First-principles data

ordered Mg0.75Cd0.125Zn0.125O (space group #123), +0.75% biaxial strain in the (001) plane
functional: HSE06@PBE
computed band gap: 2.85 eV

Hf2O6Zr (space group #139)
functional: HSE06@PBE
computed band gap: 5.50 eV

MoWSSe3 (space group P3m1)
functional: HSE06 hybrid DFT
computed band gap: 1.26 eV

GeSiV (space group #43)
functional: PW91
computed band gap: 0.00 eV

PbTi2ZrO6 (space group R32)
functional: vdW-DF-C09
computed band gap: 0.00 eV

ordered Hf0.5Zr0.5O2 (space group #7)
functional: r2SCAN meta-GGA
computed band gap: 4.30 eV

ordered ZrSi0.5Ge0.5 (space group #47)
functional: TPSS
computed band gap: 0.00 eV

ordered Ga0.5Al0.5As0.875Sb0.125 (space group #6), -3% uniaxial strain along [001]
functional: HSE06@PBE
computed band gap: 1.23 eV

Zr5SiN8 (space group I-4)
functional: DFT (PBEsol)
computed band gap: 1.45 eV

gallium(II) selenide (GaSe), two-dimensional (2D) nanosheet, -0.8% biaxial strain in its plane
functional: DFT (PBE)
computed band gap: 2.33 eV

O6Pb3Se (space group #11)
functional: PBE0@PBE
computed band gap: 4.02 eV

O9Pb2SnTi3 (space group #123), at 4 GPa
functional: DFT (PBE)
computed band gap: 1.31 eV

As4Sb2STe8 (space group C2/m)
functional: r2SCAN meta-GGA
computed band gap: 0.31 eV

ordered Cd0.5Zn0.5O (space group #156)
functional: HSE06+D3(BJ)
computed band gap: 1.46 eV

NbS8W3 (space group #187)
functional: RPBE
computed band gap: 0.00 eV

ordered Zr0.5Ti0.5Se2 (space group #115)
functional: SCAN
computed band gap: 0.25 eV